Calculated properties

Calculations on a surface Hf atom (bonded to 5 O, and to Cl of the adsorbate; 0.9 Å below the adsorbate-free surface's top heavy atom; one of 2 alike) beside intact adsorbed AlCl3 on clean (001)-oriented monoclinic HfO<sub>2</sub> surface (coverage 0.95 per nm²) with r2SCAN on r2SCAN+rVV10 geometries (remark: the surface is metastable, as it has a lower form; at best metastable, as a reacted form is lower) yield a ground-state QTAIM charge of Hf of 2.59 e, a net Bader charge of the core-ionized hafnium atom, core-hole charge included of 2.70 e and a max–min spread in initial-state Hf 4f7/2 chemical shifts among like atoms of 0.11 eV.